Computed values

PBEsol gives Tl2PBi (I-42d) a mean atomic volume of 33.1 Å³ per atom.
r²SCAN gives Zr2O (P-3m1) a mean atomic volume of 16.1 Å³ per atom.
LDA predicts that YOs (P6_3/mmc) has a mean atomic volume of 22.3 Å³ per atom.
PBEsol predicts that hexagonal YPdAl (P-62m) has a mean atomic volume of 19.4 Å³ per atom.